First-principles data

gaseous FNO, name: nitrosyl fluoride; binary-encounter-Bethe (BEB) theory on G0W0 levels//ωB97X-D3(BJ) (remark: not checked against measurements); Maxwellian electron-impact ionization rate coefficient at Te = 2 eV 1.5e-17 m³/s; Maxwellian electron-impact ionization rate coefficient at Te = 3 eV 2.2e-16 m³/s; Maxwellian electron-impact ionization rate coefficient at Te = 5 eV 2.3e-15 m³/s; Maxwellian electron-impact ionization rate coefficient at Te = 10 eV 1.8e-14 m³/s
gaseous BPhCl2, name: dichloro(phenyl)borane; binary-encounter-Bethe (BEB) theory on Hartree-Fock orbitals with an ωB97M-V threshold (remark: not checked against measurements); Maxwellian electron-impact ionization rate coefficient at Te = 2 eV 4.6e-16 m³/s; Maxwellian electron-impact ionization rate coefficient at Te = 3 eV 3.7e-15 m³/s; Maxwellian electron-impact ionization rate coefficient at Te = 5 eV 2.5e-14 m³/s; Maxwellian electron-impact ionization rate coefficient at Te = 10 eV 1.3e-13 m³/s
gaseous [Al(NMe2)3]2, name: tris(dimethylamido)aluminium dimer; binary-encounter-Bethe (BEB) theory on G0W0 levels//ωB97X-D3(BJ) (remark: not checked against measurements); Maxwellian electron-impact ionization rate coefficient at Te = 2 eV 2.4e-15 m³/s; Maxwellian electron-impact ionization rate coefficient at Te = 3 eV 1.5e-14 m³/s; Maxwellian electron-impact ionization rate coefficient at Te = 5 eV 8.6e-14 m³/s; Maxwellian electron-impact ionization rate coefficient at Te = 10 eV 4.2e-13 m³/s
gaseous Ta(NEtMe)2, name: bis(ethylmethylamido)tantalum; binary-encounter-Bethe (BEB) theory on G0W0 levels//ωB97X-D3(BJ) (remark: not checked against measurements); Maxwellian electron-impact ionization rate coefficient at Te = 2 eV 4.3e-15 m³/s; Maxwellian electron-impact ionization rate coefficient at Te = 3 eV 1.8e-14 m³/s; Maxwellian electron-impact ionization rate coefficient at Te = 5 eV 7e-14 m³/s; Maxwellian electron-impact ionization rate coefficient at Te = 10 eV 2.7e-13 m³/s
gaseous TaCl2Br2, name: dibromodichlorotantalum; binary-encounter-Bethe (BEB) theory on G0W0 levels//ωB97X-D3(BJ) (remark: not checked against measurements); Maxwellian electron-impact ionization rate coefficient at Te = 2 eV 6.8e-16 m³/s; Maxwellian electron-impact ionization rate coefficient at Te = 3 eV 5.1e-15 m³/s; Maxwellian electron-impact ionization rate coefficient at Te = 5 eV 3.2e-14 m³/s; Maxwellian electron-impact ionization rate coefficient at Te = 10 eV 1.5e-13 m³/s
gaseous Fe(CO)4(NH3), name: amminetetracarbonyliron; binary-encounter-Bethe (BEB) theory on G0W0 levels//ωB97X-D3(BJ) (remark: not checked against measurements); Maxwellian electron-impact ionization rate coefficient at Te = 2 eV 7.5e-16 m³/s; Maxwellian electron-impact ionization rate coefficient at Te = 3 eV 4.3e-15 m³/s; Maxwellian electron-impact ionization rate coefficient at Te = 5 eV 2.3e-14 m³/s; Maxwellian electron-impact ionization rate coefficient at Te = 10 eV 1.2e-13 m³/s
gaseous AlH2(NHtBu), name: (tert-butylamido)dihydridoaluminium; binary-encounter-Bethe (BEB) theory on G0W0 levels//ωB97X-D3(BJ) (remark: not checked against measurements); Maxwellian electron-impact ionization rate coefficient at Te = 2 eV 4.2e-16 m³/s; Maxwellian electron-impact ionization rate coefficient at Te = 3 eV 3.6e-15 m³/s; Maxwellian electron-impact ionization rate coefficient at Te = 5 eV 2.4e-14 m³/s; Maxwellian electron-impact ionization rate coefficient at Te = 10 eV 1.3e-13 m³/s
gaseous Ga(CF3)2, name: bis(trifluoromethyl)gallium; binary-encounter-Bethe (BEB) theory on G0W0 levels//ωB97X-D3(BJ) (remark: not checked against measurements); Maxwellian electron-impact ionization rate coefficient at Te = 2 eV 1.3e-16 m³/s; Maxwellian electron-impact ionization rate coefficient at Te = 3 eV 1.1e-15 m³/s; Maxwellian electron-impact ionization rate coefficient at Te = 5 eV 8.9e-15 m³/s; Maxwellian electron-impact ionization rate coefficient at Te = 10 eV 5.9e-14 m³/s
gaseous MgCl(OiPr), name: chloro(isopropoxo)magnesium; binary-encounter-Bethe (BEB) theory on G0W0 levels//ωB97X-D3(BJ) (remark: not checked against measurements); Maxwellian electron-impact ionization rate coefficient at Te = 2 eV 3.6e-16 m³/s; Maxwellian electron-impact ionization rate coefficient at Te = 3 eV 3.2e-15 m³/s; Maxwellian electron-impact ionization rate coefficient at Te = 5 eV 2.2e-14 m³/s; Maxwellian electron-impact ionization rate coefficient at Te = 10 eV 1.2e-13 m³/s
gaseous AgCl(CO), name: carbonylchlorosilver; binary-encounter-Bethe (BEB) theory on G0W0 levels//ωB97X-D3(BJ) (remark: not checked against measurements); Maxwellian electron-impact ionization rate coefficient at Te = 2 eV 3.7e-16 m³/s; Maxwellian electron-impact ionization rate coefficient at Te = 3 eV 2.8e-15 m³/s; Maxwellian electron-impact ionization rate coefficient at Te = 5 eV 1.7e-14 m³/s; Maxwellian electron-impact ionization rate coefficient at Te = 10 eV 8.5e-14 m³/s
gaseous GeCl4(NMe3), name: tetrachloro(trimethylamine)germanium; binary-encounter-Bethe (BEB) theory on G0W0 levels//ωB97X-D3(BJ) (remark: not checked against measurements); Maxwellian electron-impact ionization rate coefficient at Te = 2 eV 5.3e-16 m³/s; Maxwellian electron-impact ionization rate coefficient at Te = 3 eV 5e-15 m³/s; Maxwellian electron-impact ionization rate coefficient at Te = 5 eV 3.6e-14 m³/s; Maxwellian electron-impact ionization rate coefficient at Te = 10 eV 2e-13 m³/s
gaseous CHF3, name: trifluoromethane; binary-encounter-Bethe (BEB) theory on G0W0 levels//ωB97X-D3(BJ) (remark: not checked against measurements); Maxwellian electron-impact ionization rate coefficient at Te = 2 eV 8.8e-18 m³/s; Maxwellian electron-impact ionization rate coefficient at Te = 3 eV 1.7e-16 m³/s; Maxwellian electron-impact ionization rate coefficient at Te = 5 eV 2.2e-15 m³/s; Maxwellian electron-impact ionization rate coefficient at Te = 10 eV 2e-14 m³/s
gaseous AlCl3(NH3), name: amminetrichloroaluminium; binary-encounter-Bethe (BEB) theory on G0W0 levels//ωB97X-D3(BJ) (remark: not checked against measurements); Maxwellian electron-impact ionization rate coefficient at Te = 2 eV 3.1e-16 m³/s; Maxwellian electron-impact ionization rate coefficient at Te = 3 eV 3.1e-15 m³/s; Maxwellian electron-impact ionization rate coefficient at Te = 5 eV 2.2e-14 m³/s; Maxwellian electron-impact ionization rate coefficient at Te = 10 eV 1.2e-13 m³/s
gaseous GaH2(NMe3), name: dihydrido(trimethylamine)gallium; binary-encounter-Bethe (BEB) theory on G0W0 levels//ωB97X-D3(BJ) (remark: not checked against measurements); Maxwellian electron-impact ionization rate coefficient at Te = 2 eV 1.2e-15 m³/s; Maxwellian electron-impact ionization rate coefficient at Te = 3 eV 5.9e-15 m³/s; Maxwellian electron-impact ionization rate coefficient at Te = 5 eV 2.8e-14 m³/s; Maxwellian electron-impact ionization rate coefficient at Te = 10 eV 1.2e-13 m³/s
gaseous LuH3, name: lutetium trihydride; binary-encounter-Bethe (BEB) theory on G0W0 levels//ωB97X-D3(BJ) (remark: not checked against measurements); Maxwellian electron-impact ionization rate coefficient at Te = 2 eV 3.5e-16 m³/s; Maxwellian electron-impact ionization rate coefficient at Te = 3 eV 2.5e-15 m³/s; Maxwellian electron-impact ionization rate coefficient at Te = 5 eV 1.3e-14 m³/s; Maxwellian electron-impact ionization rate coefficient at Te = 10 eV 5.7e-14 m³/s
gaseous ZrCp(OH), name: (cyclopentadienyl)(hydroxo)zirconium; binary-encounter-Bethe (BEB) theory on G0W0 levels//ωB97X-D3(BJ) (remark: not checked against measurements); Maxwellian electron-impact ionization rate coefficient at Te = 2 eV 2.7e-15 m³/s; Maxwellian electron-impact ionization rate coefficient at Te = 3 eV 1.2e-14 m³/s; Maxwellian electron-impact ionization rate coefficient at Te = 5 eV 4.7e-14 m³/s; Maxwellian electron-impact ionization rate coefficient at Te = 10 eV 1.8e-13 m³/s
gaseous PCl2(OtBu), name: (tert-butoxy)dichlorophosphine; binary-encounter-Bethe (BEB) theory on G0W0 levels//ωB97X-D3(BJ) (remark: not checked against measurements); Maxwellian electron-impact ionization rate coefficient at Te = 2 eV 4.1e-16 m³/s; Maxwellian electron-impact ionization rate coefficient at Te = 3 eV 3.9e-15 m³/s; Maxwellian electron-impact ionization rate coefficient at Te = 5 eV 2.8e-14 m³/s; Maxwellian electron-impact ionization rate coefficient at Te = 10 eV 1.5e-13 m³/s
gaseous ScOF, name: fluorooxoscandium; binary-encounter-Bethe (BEB) theory on G0W0 levels//ωB97X-D3(BJ) (remark: not checked against measurements); Maxwellian electron-impact ionization rate coefficient at Te = 2 eV 2.1e-16 m³/s; Maxwellian electron-impact ionization rate coefficient at Te = 3 eV 1.6e-15 m³/s; Maxwellian electron-impact ionization rate coefficient at Te = 5 eV 1e-14 m³/s; Maxwellian electron-impact ionization rate coefficient at Te = 10 eV 4.9e-14 m³/s
gaseous HfCl3(hmds), name: (bis(trimethylsilyl)amido)trichlorohafnium; binary-encounter-Bethe (BEB) theory on Hartree-Fock orbitals with an ωB97M-V threshold (remark: not checked against measurements); Maxwellian electron-impact ionization rate coefficient at Te = 2 eV 5.1e-16 m³/s; Maxwellian electron-impact ionization rate coefficient at Te = 3 eV 5.2e-15 m³/s; Maxwellian electron-impact ionization rate coefficient at Te = 5 eV 4.1e-14 m³/s; Maxwellian electron-impact ionization rate coefficient at Te = 10 eV 2.4e-13 m³/s
gaseous AlMeF2, name: difluoro(methyl)aluminium; binary-encounter-Bethe (BEB) theory on G0W0 levels//ωB97X-D3(BJ) (remark: not checked against measurements); Maxwellian electron-impact ionization rate coefficient at Te = 2 eV 5e-17 m³/s; Maxwellian electron-impact ionization rate coefficient at Te = 3 eV 6.5e-16 m³/s; Maxwellian electron-impact ionization rate coefficient at Te = 5 eV 6e-15 m³/s; Maxwellian electron-impact ionization rate coefficient at Te = 10 eV 4.1e-14 m³/s
gaseous BO2, name: boron dioxide; binary-encounter-Bethe (BEB) theory on G0W0 levels//ωB97X-D3(BJ) (remark: not checked against measurements); Maxwellian electron-impact ionization rate coefficient at Te = 2 eV 2e-17 m³/s; Maxwellian electron-impact ionization rate coefficient at Te = 3 eV 3e-16 m³/s; Maxwellian electron-impact ionization rate coefficient at Te = 5 eV 3.1e-15 m³/s; Maxwellian electron-impact ionization rate coefficient at Te = 10 eV 2.2e-14 m³/s
gaseous Zr(OMe)4(SMe2), name: (dimethyl sulfide)tetramethoxozirconium; binary-encounter-Bethe (BEB) theory on G0W0 levels//ωB97X-D3(BJ) (remark: not checked against measurements); Maxwellian electron-impact ionization rate coefficient at Te = 2 eV 9.6e-16 m³/s; Maxwellian electron-impact ionization rate coefficient at Te = 3 eV 7.5e-15 m³/s; Maxwellian electron-impact ionization rate coefficient at Te = 5 eV 4.7e-14 m³/s; Maxwellian electron-impact ionization rate coefficient at Te = 10 eV 2.4e-13 m³/s
gaseous Al(tBu), name: (tert-butyl)aluminium; binary-encounter-Bethe (BEB) theory on G0W0 levels//ωB97X-D3(BJ) (remark: not checked against measurements); Maxwellian electron-impact ionization rate coefficient at Te = 2 eV 1.1e-15 m³/s; Maxwellian electron-impact ionization rate coefficient at Te = 3 eV 6e-15 m³/s; Maxwellian electron-impact ionization rate coefficient at Te = 5 eV 3e-14 m³/s; Maxwellian electron-impact ionization rate coefficient at Te = 10 eV 1.3e-13 m³/s
gaseous W(O)Et4, name: tetraethyloxotungsten; binary-encounter-Bethe (BEB) theory on Hartree-Fock orbitals with an ωB97M-V threshold (remark: not checked against measurements); Maxwellian electron-impact ionization rate coefficient at Te = 2 eV 5.8e-16 m³/s; Maxwellian electron-impact ionization rate coefficient at Te = 3 eV 4.7e-15 m³/s; Maxwellian electron-impact ionization rate coefficient at Te = 5 eV 3.3e-14 m³/s; Maxwellian electron-impact ionization rate coefficient at Te = 10 eV 1.8e-13 m³/s